Calculated properties

Task: estimate the PBEsol (partly with r²SCAN force constants) + T-matrix and Boltzmann transport result for a vacancy on O's site in rutile SnO2 [P42/mnm] (charge +2, no free-carrier scattering, averaged over directions) (remark: the same calculation in r2SCAN missed its lab check on dopants that give free carriers; the defect's scattering is probably a little low; a lower structure may have been missed; this charge state may not be the stable one).
Answer: k_L (300 K, defect conc. 1e17 cm⁻³) 38.4 W/m·K, κ_ph (T = 300 K, n_def = 1 × 10¹⁸ cm⁻³) 38.2 W/m·K, κ_ph (T = 300 K, n_def = 1 × 10¹⁹ cm⁻³) 36.8 W/m·K, lattice thermal conductivity (LTC) with 1 × 10^20 defects/cm^3 at room temperature 28.1 W/m·K and lattice thermal conductivity κ_L (300 K, 1e21 defects/cm³) 12.8 W/m·K

Task: estimate the r²SCAN + T-matrix and Boltzmann transport result for an Er dopant on a Zn site (ErZn) in rhombohedral indium gallium zinc oxide [R3m, no. 160] (ordered approximant, 1e20 defects/cc, each with charge +1, excl. free-carrier scattering, directional avg.) (remark: this method missed its lab check on dopants that give free carriers; the defect's scattering is probably a little low; the real, disordered material conducts heat much less well).
Answer: LTC at room temperature with a 20 nm boundary MFP 4.96 W/m·K, LTC at room temperature with a 100 nm boundary MFP 7.89 W/m·K and LTC at room temperature with a 1000 nm boundary MFP 12.4 W/m·K

Task: estimate the HSE06 (partly with r²SCAN force constants) + T-matrix and Boltzmann transport result for P on Si's site in β-Si3N4 [P63/m] (charge +1, no free-carrier scattering, 1e20 defects/cm³, averaged over directions) (remark: the same calculation in r2SCAN missed its lab check on dopants that give free carriers; this method makes the pure crystal's conductivity far too high).
Answer: κ_L (300 K, defect mass perturbation only) 203 W/m·K

Task: estimate the PBEsol (partly with r²SCAN force constants) + T-matrix and Boltzmann transport result for interstitial H in wurtzite BeO [P63mc] (charge +1, no free-carrier scattering, 1e20 defects/cm³, averaged over directions) (remark: the same calculation in r2SCAN missed its lab check on dopants that give free carriers; the defect's scattering is probably a little low; rough, as an atom is too loosely held to be harmonic).
Answer: phonon thermal conductivity at room temperature including only the defect's force-constant perturbation and not its mass 167 W/m·K

Task: estimate the PBEsol (partly with r²SCAN force constants) + T-matrix and Boltzmann transport result for interstitial C in wurtzite AlN [P63mc] (charge +2, no free-carrier scattering, 1e20 defects/cm³) (remark: the same calculation in r2SCAN missed its lab check on dopants that give free carriers; the defect's scattering is probably a little low; from a small supercell, whose images affect the defect strongly).
Answer: phonon thermal conductivity normal to the c-axis at room temperature 114 W/m·K and lattice contribution to the thermal conductivity in the c direction at room temperature 116 W/m·K

Q: What does r²SCAN + T-matrix and Boltzmann transport give for V_O in alpha-gallium(III) oxide (direction-averaged, defect charge +2, carrier-phonon scattering not included) (remark: this method missed its lab check on dopants that give free carriers; the defect's scattering is probably a little low; the change in the bonds probably reaches beyond the atoms calculated; a lower structure may have been missed; this charge state may not be the stable one)?
A: The k_L (300 K, defect conc. 1e17 cm⁻³) is 16.3 W/m·K, the κ_ph (T = 300 K, n_def = 1 × 10¹⁸ cm⁻³) is 16.3 W/m·K, the κ_ph (T = 300 K, n_def = 1 × 10¹⁹ cm⁻³) is 16.0 W/m·K, the lattice thermal conductivity (LTC) with 1 × 10^20 defects/cm^3 at room temperature is 14.0 W/m·K and the lattice thermal conductivity κ_L (300 K, 1e21 defects/cm³) is 7.93 W/m·K.

Task: estimate the PBEsol (partly with r²SCAN force constants) + T-matrix and Boltzmann transport result for interstitial N in MgO [Fm-3m] (charge -1, no free-carrier scattering) (remark: the same calculation in r2SCAN missed its lab check on dopants that give free carriers; the defect's scattering is probably a little low; rough, as an atom is too loosely held to be harmonic).
Answer: k_L (300 K, defect conc. 1e17 cm⁻³) 54.2 W/m·K, κ_ph (T = 300 K, n_def = 1 × 10¹⁸ cm⁻³) 53.6 W/m·K, κ_ph (T = 300 K, n_def = 1 × 10¹⁹ cm⁻³) 49.4 W/m·K, lattice thermal conductivity (LTC) with 1 × 10^20 defects/cm^3 at room temperature 32.5 W/m·K and lattice thermal conductivity κ_L (300 K, 1e21 defects/cm³) 9.76 W/m·K

Task: estimate the HSE06 (partly with r²SCAN force constants) + T-matrix and Boltzmann transport result for a C dopant on an O site (CO) in α-aluminum oxide [R-3c, no. 167] (orientation-averaged, 1E20 defects/cm3, defect charge -1 e, 1 unpaired e⁻, free-carrier scattering not included) (remark: the same calculation in r2SCAN missed its lab check on dopants that give free carriers; leaves out scattering by the defect's spin or reorientation).
Answer: κ_L (300 K, defect mass perturbation only) 37.2 W/m·K

Q: What does r²SCAN + T-matrix and Boltzmann transport give for S on O's site in rutile GeO2 [P42/mnm] (neutral, averaged over directions) (remark: this method missed its lab check)?
A: The k_L (300 K, defect conc. 1e17 cm⁻³) is 53.5 W/m·K, the κ_ph (T = 300 K, n_def = 1 × 10¹⁸ cm⁻³) is 53.3 W/m·K, the κ_ph (T = 300 K, n_def = 1 × 10¹⁹ cm⁻³) is 51.6 W/m·K, the lattice thermal conductivity (LTC) with 1 × 10^20 defects/cm^3 at room temperature is 41.8 W/m·K and the lattice thermal conductivity κ_L (300 K, 1e21 defects/cm³) is 20.8 W/m·K.

Q: What does r²SCAN + T-matrix and Boltzmann transport give for interstitial Al in zinc-blende GeSi [F-43m] (ordered model, charge +1, no free-carrier scattering) (remark: this method missed its lab check on dopants that give free carriers; the real, disordered material conducts heat much less well)?
A: The k_L (300 K, defect conc. 1e17 cm⁻³) is 128 W/m·K, the κ_ph (T = 300 K, n_def = 1 × 10¹⁸ cm⁻³) is 126 W/m·K, the κ_ph (T = 300 K, n_def = 1 × 10¹⁹ cm⁻³) is 113 W/m·K, the lattice thermal conductivity (LTC) with 1 × 10^20 defects/cm^3 at room temperature is 70.2 W/m·K and the lattice thermal conductivity κ_L (300 K, 1e21 defects/cm³) is 28.8 W/m·K.

Q: What does PBEsol (partly with r²SCAN force constants) + T-matrix and Boltzmann transport give for a Zr dopant on a Ga site (ZrGa) in zinc-blende gallium phosphide (q = +1, defect density 1×10²⁰ cm⁻³, without phonon-carrier scattering) (remark: the same calculation in r2SCAN missed its lab check on dopants that give free carriers; the defect's scattering is probably a little low; from a small supercell, whose images affect the defect strongly)?
A: The LTC at room temperature with a 20 nm boundary MFP is 5.88 W/m·K, the LTC at room temperature with a 100 nm boundary MFP is 11.6 W/m·K and the LTC at room temperature with a 1000 nm boundary MFP is 20.3 W/m·K.

Q: What does PBEsol (partly with r²SCAN force constants) + T-matrix and Boltzmann transport give for a P dopant on an In site (PIn) in c-indium(III) oxide (indium site of C2 point symmetry, charge q = +2, scattering from mobile carriers omitted) (remark: the same calculation in r2SCAN missed its lab check on dopants that give free carriers; the defect's scattering is probably a little low)?
A: The k_L (300 K, defect conc. 1e17 cm⁻³) is 12.8 W/m·K, the κ_ph (T = 300 K, n_def = 1 × 10¹⁸ cm⁻³) is 12.7 W/m·K, the κ_ph (T = 300 K, n_def = 1 × 10¹⁹ cm⁻³) is 11.7 W/m·K and the lattice thermal conductivity (LTC) with 1 × 10^20 defects/cm^3 at room temperature is 8.01 W/m·K.

Task: estimate the r²SCAN + T-matrix and Boltzmann transport result for a S dopant on an O site (SO) in wurtzite zinc oxide (isotropic average, with 1e20 neutral defects per cm³) (remark: this method missed its lab check).
Answer: κ_L (300 K, defect mass perturbation only) 47.6 W/m·K and lattice thermal conductivity κ_L at room temperature including only the force-constant perturbation of the defect 41.1 W/m·K

Q: What does PBEsol (partly with r²SCAN force constants) + T-matrix and Boltzmann transport give for an As dopant on a N site (AsN) in cubic boron nitride [F-43m, no. 216] (charge state q = 0) (remark: the same calculation in r2SCAN missed its lab check)?
A: The k_L (300 K, defect conc. 1e17 cm⁻³) is 864 W/m·K, the κ_ph (T = 300 K, n_def = 1 × 10¹⁸ cm⁻³) is 829 W/m·K, the κ_ph (T = 300 K, n_def = 1 × 10¹⁹ cm⁻³) is 670 W/m·K, the lattice thermal conductivity (LTC) with 1 × 10^20 defects/cm^3 at room temperature is 347 W/m·K and the lattice thermal conductivity κ_L (300 K, 1e21 defects/cm³) is 109 W/m·K.

Task: estimate the PBEsol (partly with r²SCAN force constants) + T-matrix and Boltzmann transport result for Gd on Si's site in 3C-SiC [F-43m] (charge -1, no free-carrier scattering) (remark: the same calculation in r2SCAN missed its lab check on dopants that give free carriers; the defect's scattering is probably a little low; rough, as it's largely extrapolated to long waves; from a small supercell, whose images affect the defect strongly).
Answer: lattice thermal conductivity κ_L (300 K, 1e21 defects/cm³) 43.7 W/m·K

Q: What does PBEsol (partly with r²SCAN force constants) + T-matrix and Boltzmann transport give for Sb on In's site in zinc-blende InAs [F-43m] (charge +2, no free-carrier scattering, 1e20 defects/cm³) (remark: the same calculation in r2SCAN missed its lab check on dopants that give free carriers; the host's gap nearly or wholly closes in this functional)?
A: The κ_L (300 K, defect mass perturbation only) is 20.7 W/m·K.

Q: What does HSE06 (partly with r²SCAN force constants) + T-matrix and Boltzmann transport give for a H dopant on an As site (HAs) in cubic gallium arsenide (off-centre H configuration, q = +2, n_def = 1 × 10^20 cm^-3, phonon–electron scattering omitted) (remark: the same calculation in r2SCAN missed its lab check on dopants that give free carriers; the defect's scattering is probably a little low; rough, as an atom is too loosely held to be harmonic)?
A: The lattice thermal conductivity κ_L at room temperature including only the force-constant perturbation of the defect is 14.9 W/m·K.

Q: What does HSE06 (partly with r²SCAN force constants) + T-matrix and Boltzmann transport give for a vacancy on P's site in zinc-blende AlP [F-43m] (charge +1, no free-carrier scattering, 1e20 defects/cm³) (remark: the same calculation in r2SCAN missed its lab check on dopants that give free carriers; the defect's scattering is probably a little low; a lower structure may have been missed; this charge state may not be the stable one; rough, as an atom is too loosely held to be harmonic)?
A: The LTC at room temperature with a 20 nm boundary MFP is 10.2 W/m·K, the LTC at room temperature with a 100 nm boundary MFP is 17.8 W/m·K and the LTC at room temperature with a 1000 nm boundary MFP is 24.4 W/m·K.

Task: estimate the r²SCAN + T-matrix and Boltzmann transport result for a Hg dopant on a Ga site (HgGa) in wurtzite gallium nitride (q = -1, defect density 1×10²⁰ cm⁻³, without phonon-carrier scattering) (remark: this method missed its lab check on dopants that give free carriers; the defect's scattering is probably a little low).
Answer: phonon thermal conductivity normal to the c-axis at room temperature 92.0 W/m·K and lattice contribution to the thermal conductivity in the c direction at room temperature 91.6 W/m·K

Task: estimate the PBEsol (partly with r²SCAN force constants) + T-matrix and Boltzmann transport result for a Sb dopant on an In site (SbIn) in zinc-blende indium phosphide [F-43m, no. 216] (neutral, defect concentration 1 × 10²⁰ cm⁻³) (remark: the same calculation in r2SCAN missed its lab check; from a small supercell, whose images affect the defect strongly; the force constants are rough).
Answer: LTC at room temperature with a 20 nm boundary MFP 3.36 W/m·K, LTC at room temperature with a 100 nm boundary MFP 6.40 W/m·K and LTC at room temperature with a 1000 nm boundary MFP 10.1 W/m·K

Task: estimate the PBEsol (partly with r²SCAN force constants) + T-matrix and Boltzmann transport result for a Sb dopant on an As site (SbAs) in zinc-blende aluminum arsenide [F-43m, no. 216] (neutral, defect concentration 1 × 10²⁰ cm⁻³) (remark: the same calculation in r2SCAN missed its lab check).
Answer: κ_L (300 K, defect mass perturbation only) 49.0 W/m·K and lattice thermal conductivity κ_L at room temperature including only the force-constant perturbation of the defect 61.1 W/m·K

Task: estimate the r²SCAN + T-matrix and Boltzmann transport result for a Be dopant on a Hf site (BeHf) in m-hafnia (defect charge -2, off-center Be resembling an interstitial next to a vacancy, scattering by free carriers excluded, 1e20 defects per cm³, mean over crystal directions) (remark: this method missed its lab check on dopants that give free carriers; the defect's scattering is probably a little low; the host's anharmonic force constants fit less well than usual).
Answer: lattice thermal conductivity κ_L at room temperature including only the force-constant perturbation of the defect 9.00 W/m·K

Q: What does PBEsol (partly with r²SCAN force constants) + T-matrix and Boltzmann transport give for Hf on B's site in zinc-blende BP [F-43m] (charge +1, Hf relaxed off the site, no free-carrier scattering, 1e20 defects/cm³) (remark: the same calculation in r2SCAN missed its lab check on dopants that give free carriers; from a small supercell, whose images affect the defect strongly)?
A: The LTC at room temperature with a 20 nm boundary MFP is 22.9 W/m·K, the LTC at room temperature with a 100 nm boundary MFP is 44.0 W/m·K and the LTC at room temperature with a 1000 nm boundary MFP is 62.0 W/m·K.

Q: What does PBEsol (partly with r²SCAN force constants) + T-matrix and Boltzmann transport give for Sb on As's site in cubic BAs [F-43m] (neutral, 1e20 defects/cm³) (remark: the same calculation in r2SCAN missed its lab check)?
A: The LTC at room temperature with a 20 nm boundary MFP is 20.4 W/m·K, the LTC at room temperature with a 100 nm boundary MFP is 62.4 W/m·K and the LTC at room temperature with a 1000 nm boundary MFP is 139 W/m·K.